Calculated properties

ωB97M-V/SMD//B3LYP-D4 with no outer waters gives the aqueous conversion of [Ba(C2H6O7P2)(H2O)7] (tricapped trigonal prismatic, singlet, ligand bound by 2 phosphoryl O, protonated at alcohol O and phosphoryl O ×2) to [Ba(C2H6O7P2)(H2O)5] (dodecahedral, singlet, ligand bound by 1 alcohol OH and 2 phosphoryl O, protonated at coordinated alcohol O and phosphoryl O ×2) (balanced by liquid water; ligand, in any protonation state: 1-hydroxyethane-1,1-diphosphonate) (remark: not checked against measurements) a standard Gibbs free energy change at 25 °C of -15.7 kJ mol⁻¹.
DFT (r2SCAN) gives the polar Pca2₁ phase of HfO2 with 6.25 cat.% Y and compensating vacancies on 1.56% of O sites (ε = -3% (biaxial), (111) film, Hf30Y2O63 SQS supercell, uniform P reversal along the tetragonal-mediated path) (remark: the same calculation in r2SCAN+rVV10 missed its lab check; real films switch at far lower fields) an ideal coercive field from the steepest point of the switching energy profile, forward of 6.1 MV/cm and an Ec,int from the path's maximum slope, backward direction of 7.3 MV/cm.
r2SCAN+rVV10 gives the ligand transfer Cl* + CF3COOH → CF3COO* + HCl, which hands CF3COO to a top Co atom (originally bonded to 5 Cl) on (10-14) surface of CoCl2 (cell area 1.49 nm²) a Bader atomic charge of the reacting cobalt atom in the transition-state structure of 1.27 e, a Bader atomic charge of the reacting chlorine atom in the transition-state structure of -0.43 e and a Bader atomic charge of the reacting hydrogen atom in the transition-state structure of 0.43 e.
HSE06-D3(BJ) on r2SCAN+rVV10 geometries predicts that one HF molecule on free-standing graphene with a four-atom hole (one C and its three neighbours) (at the maximum of the minimum-energy path through the sheet) (remark: the spin state depends on the k-mesh) has a total spin moment Ms of 2 Bohr magnetons.
HSE06 ΔSCF on r2SCAN+rVV10 geometries predicts that a C atom (bonded to H, 2 C and Ru; one of 10 alike) of intact adsorbed RuCp2 on amorphous HfO2 with 6.7 F per nm² (coverage 0.84 per nm²) (remark: its lab check passed, but had no case like this; one small patch, and a learned potential made the glass; the surface is metastable, as it has a lower form) has a BE(C 1s) relative to E_vac of the surface prior to adsorption (single-line experimental calibration) of 290.61 eV.
DFT (r2SCAN) predicts that La diffusion by exchange with a vacancy in NbC (Fm-3m, No. 225) (Nb-site species + V_Nb pair, chemical-potential range cut off by elemental precipitation or spontaneous vacancies, stability against other compounds not imposed) (remark: this method missed its lab check; may not be converged with the cell's size; an upper bound; diffusion in real samples may be far faster) has an activation energy of diffusion with equilibrium vacancies, Nb-rich of 6.89 eV and an activation energy of diffusion with equilibrium vacancies, C-rich of 6.82 eV.
DFT (r2SCAN) predicts that a freestanding 1.1-nm-thick (100)-oriented thin film of CoSi (P213, No. 198) (20-atomic-layer slab, both sides Co/Si-terminated and cleaved 0.87 Å above the next Co/Si plane, top side covered by an ordered N overlayer (5.2 atoms nm⁻²), at 300 K, current parallel to the more conductive in-plane <100> axis, atomic-sphere projection) (remark: magnetic here, unlike the bulk, perhaps spuriously; functionals differ widely on its moments; the adsorbed layer is unstable against desorbing as molecules) has a fraction of the ballistic conductance carried by layer 6 from the top (Si) of 0.5 %, a fraction of the ballistic conductance carried by layer 7 from the top (Si) of 0.5 %, a fraction of the ballistic conductance carried by layer 8 from the top (Co) of 6.4 %, a fraction of the ballistic conductance carried by layer 9 from the top (Co) of 9.0 %, a fraction of the ballistic conductance carried by layer 10 from the top (Si) of 0.5 % and a fraction of the ballistic conductance carried by layer 11 from the top (Si) of 0.5 %.
DFT (r2SCAN) predicts that Cu at the bcc W Σ9 (114)[1-10] symmetric tilt GB (W-site substitution at the loosest site, GB area per solute 0.85 nm²) (remark: this method missed its lab check) has a solute binding energy relative to a substitutional site in bulk W, negative if bound of -0.46 eV.
DFT (r2SCAN) predicts that ZrO2 (tetragonal, P42/nmc) with 3.12% of the anions replaced by Se (Zr32O62Se2 periodic cell, no epitaxial constraint, relaxed lattice) (remark: the same calculation in r2SCAN+rVV10 missed its lab check; the tetragonal cell is distorted, and is tetragonal only on average; the cell is held, and may deform if free) has a mean static relative permittivity at constant strain of 43.1, a minimum principal static dielectric constant (clamped, constant strain) of 21.0, a middle principal static relative permittivity at fixed strain of 46.6 and a greatest principal value of the static relative permittivity tensor at zero strain change of 61.8.
harmonic transition-state theory on RPBE//rev-vdW-DF2 gives the reaction Ru(CH2CHCHCH2)(PhEt)* → Ru(PhEt)* + CH2CHCHCH2* on Ru(0001) precovered with 10.1 H per nm² (1.59 nm² cell, PhEt: ethylbenzene) (remark: an adsorbate's ring lies on the surface, and has nearly left its metal; the barrier may be far too high, as the path may not begin at the reactant's lowest pose; the search may have missed a lower arrangement of the layer; the saddle is mainly another motion than the bond's breaking; may be too fast, as any rise to the separated fragments isn't counted) a log10 of the rate constant of the forward reaction in s⁻¹ at 200 °C of -2.7, a log10 of the rate constant of the forward reaction in s⁻¹ at 300 °C of 0.3 and a log10 of the rate constant of the forward reaction in s⁻¹ at 400 °C of 2.4.
r2SCAN + defect scattering theory predicts that the C_i–V_Cu center in CuAl2 (I4/mcm, No. 140) (remark: not checked against measurements) has an isotropic average of the dilute-limit defect resistivity per at.% of 12.3 μΩ cm per at.%, an a-axis residual resistivity per atomic percent in the dilute limit of 12.3 μΩ cm per at.% and a c-axis residual resistivity per atomic percent in the dilute limit of 12.4 μΩ cm per at.%.
r2SCAN on r2SCAN+rVV10 geometries predicts that an N atom (bonded to 2 C and W, and to Mo of the surface) of intact adsorbed W(NtBu)2(NMe2)2 on bare Mo(110) surface (adsorption density 0.65 nm⁻²) (remark: partly dissociated, with a bond stretched by over 18%; at best metastable, as a reacted form is lower) has a ground-state q_Bader(N) of -1.23 e, a N Bader charge (core-hole state, incl. hole charge) of -1.19 e and an adsorbate's uptake of Bader electrons in response to core ionisation (overstates the charge transfer) of 0.66.
LAK on r2SCAN geometries gives an O atom (bonded to 2 In and 2 Zn; 3.87 Å from the defect) at interstitial H (charge +1; as a hydroxyl; nearest metals In at 2.5 Å, Ga at 2.6 Å, In at 2.7 Å, In at 2.7 Å and In at 2.7 Å) in amorphous mixed oxide of indium, gallium and zinc in the atomic proportions 3:1:1 (remark: such values missed their lab check; a learned potential made the glass) a ¹⁷O quadrupole coupling constant (C_Q) of 2.28 MHz.
hybrid DFT (HSE06) predicts that the La_Al–Zr_Al center in alpha-Al2O3 (R-3c, No. 167) (charge +2, spin 1/2, about C1 symmetry, nucleus: O with 4 Al at 1.83 to 1.97 Å, 2.73 Å from the atom with the most spin) has a ¹⁷O hyperfine coupling (Axx + Ayy + Azz)/3 of -4.17 MHz, an anisotropic ¹⁷O hyperfine coupling constant b (A∥ = a + 2b) of -4.85 MHz, an e²qQ/h for ¹⁷O of 2.16 MHz, a quadrupolar asymmetry parameter ηQ of 0.66, a N↑ − N↓ in the atom's Voronoi cell of 0.026 electrons and a Ns↑ − Ns↓ in the atom's PAW sphere of 0.001 electrons.
DFT (r2SCAN) predicts that a Zn atom (bonded to 4 O and 1 H; to 4 O without the defect; 1.89 Å from the defect) at an O vacancy holding one H (charge -1; as H on metal; the missing O was bonded to 2 Ga and 2 Zn; nearest metals Ga at 1.6 Å, Zn at 1.7 Å, Zn at 2.0 Å, Ga at 2.5 Å and Zn at 3.4 Å) in amorphous InGaZnO4 cooled from the melt at 3 K/ps (remark: not checked against measurements; a learned potential made the glass; it may ionize in a larger cell; metals trap two of the electrons, and in HSE06 such forms are almost never as stable as charge +1; without the cell's charged background, about 0.2 eV higher per unit of positive charge; with the core hole its sign may differ) has an initial-state Zn 1s core-level shift (CLS) from the mean Zn binding energy in the defect-free film of -0.18 eV and an initial-state Zn 1s core-level shift (CLS) from the same atom's binding energy in the pristine structure of 0.13 eV.
ωB97X-D3(BJ) predicts that the formation of IrF5 and GeH3F from IrF6 and GeH3 via gas-phase abstraction (remark: a ground state's spin is unsure) has a reaction entropy ΔSr (298 K, 1 bar) of 36.6 J/(mol K) and a ΔZPE of reaction of 3.9 kJ mol⁻¹.